Within HSE06 hybrid DFT, the cadmium–fluorine complex (Cd_{Ga}–F_{i}) in hexagonal GaN (charge -1, spin 1/2, about C1 symmetry, nucleus: Ga with 4 N at 1.96 to 2.02 Å and 1 F at 1.99 Å, 2.02 Å from the atom with the most spin) (remark: the isotropic part lacks core polarization) is found to have a principal ⁶⁹Ga hyperfine value (smallest in size) of -59.8 MHz, a principal ⁶⁹Ga hyperfine value (middle in size) of -61.1 MHz and a principal ⁶⁹Ga hyperfine value (largest in size) of -65.0 MHz.

Within HSE06 hybrid DFT, Ca on Ga's site next to Sn on Ga's site in beta-Ga2O3 in C2/m (charge +1, spin 1/2, on the Ga site with 6 O at a mean 2.00 Å and the Ga site with 6 O at a mean 2.00 Å, about C1 symmetry, nucleus: Ga with 4 O at 1.81 to 1.90 Å, 1.9 Å from the atom with the most spin) (remark: the isotropic part lacks core polarization) is found to have a principal ⁶⁹Ga hyperfine value (smallest in size) of -70.7 MHz, a principal ⁶⁹Ga hyperfine value (middle in size) of -75.4 MHz and a principal ⁶⁹Ga hyperfine value (largest in size) of -77.4 MHz.